Computed values

* wurtzite GaN (P6₃mc), N interstitial paired with a P substitutional on N, charge +1, C1 symmetry, local vibrational mode: the 3rd highest of 6 found about its light atoms: r2SCAN (remark: may lie within the host's longitudinal optical band) share of the mode's kinetic energy (on the defect's N) 0.23, share of the mode's kinetic energy (on an N 1.78 Å from the defect's P) 0.23, share of the mode's kinetic energy (on the defect's P) 0.08, share of the mode's kinetic energy (on an N 1.74 Å from the defect's P) 0.07, share of the mode's kinetic energy (on a nearby N) 0.04, angle of the motion from the c axis (for the defect's N) 39 degrees
* BN (F4̄3m), N vacancy paired with a C substitutional on N, charge +2, Cs symmetry, local vibrational mode: the only one, mainly a stretch of B-C: r2SCAN (remark: may lie within the host's longitudinal optical band) share of the mode's kinetic energy (on the defect's C) 0.40, share of the mode's kinetic energy (on a B 1.48 Å from the defect's C) 0.40, angle of the motion from a ⟨111⟩ direction (for the defect's C) 27 degrees
* 4H-SiC, Mg substitutional on Si paired with a B substitutional on Si, 4H polytype, charge 0, C1 symmetry, local vibrational mode: the 3rd highest of 3, mostly of atoms other than the defect's B, in a phonon gap: r2SCAN (remark: the ground state's spin is unsure) share of the mode's kinetic energy (on a C 1.67 Å from the defect's B) 0.37, share of the mode's kinetic energy (on a C 1.79 Å from the defect's B) 0.09, share of the mode's kinetic energy (on the defect's B) 0.08, share of the mode's kinetic energy (on a C 1.75 Å from the defect's B) 0.08, share of the mode's kinetic energy (on a nearby C) 0.04, share of the mode's kinetic energy (on a nearby Mg) 0.03
* C (Fd3̄m), C interstitial paired with Ge on a lattice site, charge +1, C1 but nearly Cs symmetry, local vibrational mode: the highest of 3 found about its light atoms, mainly a stretch of C-C: r2SCAN share of the mode's kinetic energy (on the defect's C) 0.51, share of the mode's kinetic energy (on a C 1.30 Å from the defect's C) 0.43, share of the mode's kinetic energy (on a C 1.35 Å from the defect's C) 0.05, angle of the motion from a ⟨100⟩ direction (for the defect's C) 25 degrees
* antiferrodistortive TiSrO₃, H at an interstitial site paired with an O vacancy, charge +1, Cs but nearly C2v symmetry, local vibrational mode: the highest of 3: r2SCAN (remark: the perfect host has unstable modes in r2SCAN; the H fills the vacancy) share of the mode's kinetic energy (on the defect's H) 0.94, angle of the motion from the c axis (for the defect's H) 90 degrees
* C-type Y₂O₃, N substitutional on O paired with a Ge substitutional on Y, charge +3, C1 symmetry, local vibrational mode: the 2nd highest of 2, mainly a stretch of Ge-N: r2SCAN (remark: may lie within the host's longitudinal optical band) share of the mode's kinetic energy (on the defect's N) 0.67, share of the mode's kinetic energy (on a Ge 1.90 Å from the defect's N) 0.12, share of the mode's kinetic energy (on an O 1.37 Å from the defect's N) 0.02, angle of the motion from a ⟨100⟩ direction (for the defect's N) 18 degrees
* zinc blende InP (F4̄3m), Si substitutional on In paired with an O substitutional on P, charge +2, Cs symmetry, local vibrational mode: the 4th highest of 7 found about its light atoms: r2SCAN (remark: the defect has a further local mode, which wasn't calculated; may lie within the host's longitudinal optical band) share of the mode's kinetic energy (on the defect's Si) 0.19, share of the mode's kinetic energy (on a P 2.32 Å from the defect's Si, the higher in share of 2 such) 0.17, share of the mode's kinetic energy (on a P 2.32 Å from the defect's Si, the lower in share of 2 such) 0.17, share of the mode's kinetic energy (on a P 2.40 Å from the defect's Si) 0.10, share of the mode's kinetic energy (on the defect's O) 0.09
* MgO (Fm-3m), B on Mg's site next to B on Mg's site, charge -1, C2v symmetry, local vibrational mode: the 5th highest of 5, mostly of atoms other than the defect's B and B: r2SCAN (remark: may lie within the host's longitudinal optical band) share of the mode's kinetic energy (on an O 1.45 Å from the defect's B, the higher in share of 2 such) 0.06, share of the mode's kinetic energy (on an O 1.45 Å from the defect's B, the lower in share of 2 such) 0.06, share of the mode's kinetic energy (on a Mg 2.38 Å from the defect's B) 0.02